According to vdW-DF-C09, the AgAuAl<sub>2</sub>O<sub>4</sub> (11-20) surface [P-6m2] (d<sub>slab</sub> = 5.8 Å) has an E<sub>vac</sub> − E<sub>CBM</sub> of 4.14 eV. At the PET-OMAD-S (machine-learned potential) level, the Ca<sub>5</sub>Ag (110) surface [P4/mmm] (d<sub>slab</sub> = 10.7 Å) shows a surface formation energy of 0.47 J/m^2. According to PBEsol, TiFe2Al [P4/mmm] has a DOS within ~0.4 eV of E<sub>F</sub> of 0.970 states/eV per atom, an electron spin polarization in an energy window around E<sub>F</sub> of -37.68 % and a largest single-site spin moment (m<sub>max</sub>) of 0.440 μ_B. At the r²SCAN+D3(BJ)-ATM level, C<sub>O</sub> (site 3 of 4) in h-YInO<sub>3</sub> (1 of 18 replaced) shows a M<sub>tot</sub> per cell of 2 μ_B and a largest single-site spin moment (m<sub>max</sub>) of 1.190 μ_B. At the r2SCAN level, La substituting for Ca in Ca2Pt7GaSi3 [I-4m2] (1 in 4) shows a substitution energy of -0.48 eV. According to PBEsol, BaMgAu [P4/nmm] has a bulk modulus B<sub>0</sub> of 25 GPa. According to optPBE-vdW, In<sub>Mn</sub> in B2 MnPd (1 of 16 replaced) has a DOS within ~0.4 eV of E<sub>F</sub> of 0.646 states/eV per atom, an electron spin polarization in an energy window around E<sub>F</sub> of -4.87 %, a M<sub>tot</sub> per cell of 4.046 μ_B and a largest single-site spin moment (m<sub>max</sub>) of 3.786 μ_B. At the HISS level, KAcCl<sub>4</sub> [P4/mmm] shows a c<sub>13</sub> of 12.88 GPa, a c<sub>33</sub> of 37.16 GPa, a c<sub>44</sub> of 8.98 GPa and a Hill-averaged Poisson ratio of 0.288. According to PBEsol, HfTa2Al2 [P4/mbm] has a lowest optical-branch frequency at the BZ center (negative for an imaginary mode) of 85.84 1/cm. According to r2SCAN, Ga substituting for Al in Pd3Al [P4/mbm] (1 in 8) has a DOS within ~0.4 eV of E<sub>F</sub> of 0.546 states/eV per atom. At the r2SCAN level, a neutral Ta vacancy (next to 8 Ta) in Ta10Nb3 [P-1] (26-atom cell, Ta-rich) shows a ΔE<sub>f</sub> of 3.07 eV. At the TM level, the KBiTe<sub>2</sub> (11-20) surface [R-3m] (d<sub>slab</sub> = 6.8 Å) shows a valence band maximum below the vacuum level of 4.24 eV. According to r2SCAN, a neutral Al-on-P antisite (site 3 of 6) in In3GaAl2P6 [Pm] (24-atom cell, from the pure elements) has a ΔE<sub>f</sub> of 3.67 eV. According to HSE12s+SOC, the MgNiIn (100) surface [Pnma] (d<sub>slab</sub> = 12.8 Å) has a DOS within ~0.2 eV of E<sub>F</sub> of 0.469 states/eV per atom. According to MVS, Ru<sub>Rh</sub> in fcc Rh (1 of 27 replaced) has a DOS within ~0.4 eV of E<sub>F</sub> of 1.421 states/eV per atom. At the PBEsol level, neutral v<sub>Ta</sub> (next to 8 Ta) in Ti<sub>2</sub>Ta<sub>5</sub> [I4/mmm] (supercell size: 35 atoms) shows a DOS within ~0.4 eV of E<sub>F</sub> of 1.437 states/eV per atom. According to PBEsol, LiSbS [P2<sub>1</sub>/m] has a bulk modulus B<sub>0</sub> of 31 GPa. At the vdW-DF2 level, Co<sub>Cu</sub> (site 3 of 6) in AgCu<sub>2</sub> [Cm] (1 of 24 replaced) shows a DOS within ~0.4 eV of E<sub>F</sub> of 0.356 states/eV per atom, an electron spin polarization in an energy window around E<sub>F</sub> of -15.61 %, a M<sub>tot</sub> per cell of 1.262 μ_B and a largest single-site spin moment (m<sub>max</sub>) of 1.314 μ_B. At the PBEsol level, neutral v<sub>Ag</sub> in RbLiAg<sub>2</sub>Br<sub>4</sub> [I222] (32-atom simulation cell, with respect to the elemental phases) shows a ΔE<sub>f</sub> of 0.58 eV. According to r2SCAN, Rh substituting for Mn in MnB [Cmcm] (1 in 12) has a DOS within ~0.4 eV of E<sub>F</sub> of 0.377 states/eV per atom, an electron spin polarization in an energy window around E<sub>F</sub> of 0.51 %, a M<sub>tot</sub> per cell of 24.75 μ_B and a largest single-site spin moment (m<sub>max</sub>) of 2.409 μ_B. According to r2SCAN, Mn<sub>Ru</sub> in half-Heusler VRuSb (1 of 8 replaced) (remark: doubtful) has an a-axis length of 6.004 Å, an avg. dopant–NN distance (8 neighbors) of 2.575 Å and a ΔV/V (per-atom volumes) of -0.164 %. According to r2SCAN, Nb<sub>W</sub> in a sheet of WMoTe<sub>4</sub> (1 of 6 replaced) has an a-axis length of 3.571 Å, a length of lattice vector b of 6.184 Å, a vertical distance between the top and bottom atoms of 3.647 Å, an avg. dopant–NN distance (6 neighbors) of 2.778 Å and a per-atom area change ΔA/A<sub>0</sub> of 0.463 %. At the r2SCAN level, the KH<sub>2</sub>MnPO<sub>5</sub> (100) surface [Pmn2<sub>1</sub>] (d<sub>slab</sub> = 11.3 Å) (remark: not the ground state) shows a separation of the film's two opposite outermost atomic planes of 10.35 Å and a smallest interatomic separation of 0.980 Å. According to AM05, the (10-10) surface of MgCd2Zn3S6 [P31m] (5.9 Å film) (remark: doubtful: it includes the strain energy of another functional's geometry) has a surface formation energy of 0.41 J/m^2. At the HSE06 level, VW<sub>3</sub>CN<sub>3</sub> [P3m1] (remark: doubtful: it includes the strain energy of another functional's geometry) shows a ΔH<sub>f</sub> of -0.34 eV atom⁻¹. At the r2SCAN level, the Ta<sub>2</sub>VMo<sub>3</sub> (101) surface [P4/mmm] (d<sub>slab</sub> = 6.0 Å) shows a surface formation energy of 3.30 J/m^2. According to HSE06, TiNbSi4 [C2/m] has a DOS within ~0.4 eV of E<sub>F</sub> of 0.324 states/eV per atom. At the r2SCAN level, Zn substituting for Pt in La2ScPt2 [P4/mbm] (1 in 12) shows a DOS within ~0.4 eV of E<sub>F</sub> of 1.002 states/eV per atom. According to TM, Bi substituting for Ge (next to 2 Ge and 2 Si) in Sn2SiGe3 [Pmm2] (1 in 12) has a DOS within ~0.4 eV of E<sub>F</sub> of 0.211 states/eV per atom. At the PBEsol level, Ti<sub>6</sub>Al<sub>2</sub>C [Fm-3m] shows a DOS within ~0.2 eV of E<sub>F</sub> of 1.239 states/eV per atom, an electron spin polarization in an energy window around E<sub>F</sub> of -31.86 %, a polycrystalline shear modulus in the Voigt-Reuss-Hill approximation of 37.92 GPa, a Young's modulus (Voigt–Reuss–Hill average) of 104.0 GPa, a c<sub>11</sub> of 152.8 GPa and a c<sub>12</sub> of 125.9 GPa. At the TASK level, a neutral Ni vacancy (site 3 of 3) in FeNi7 [P4/mmm] (32-atom cell) shows a DOS within ~0.4 eV of E<sub>F</sub> of 0.939 states/eV per atom, an electron spin polarization in an energy window around E<sub>F</sub> of -72.39 %, a M<sub>tot</sub> per cell of 31.54 μ_B and a largest single-site spin moment (m<sub>max</sub>) of 3.282 μ_B. According to SCAN+rVV10, LaPd<sub>3</sub>Ni<sub>2</sub> [P6/mmm] has a DOS within ~0.4 eV of E<sub>F</sub> of 0.983 states/eV per atom.